Simulation summary

Crystal, Space group, Functional, Interband contribution to ε_2 at 3 eV, Interband contribution to ε_2 at 5 eV
Fe4Mn3, I4/mmm, DFT (r2SCAN), 15, 7.5
YbCuSi, P63/mmc, DFT (r2SCAN), 2.4, 8.6
NbSc2N3, Pnma, DFT (r2SCAN), 2.3, 7.9
Pt5Ca6, Immm, DFT (r2SCAN), 5.1, 4.3
V2TaB6, P6/mmm, DFT (r2SCAN), 12, 11
Al2GaPd8, Immm, DFT (r2SCAN), 10, 4.9
Al2Ga4Sr3, P-6m2, DFT (r2SCAN), 15, 5.9
Au7Cu3Pd, P3m1, DFT (r2SCAN), 8.2, 4.8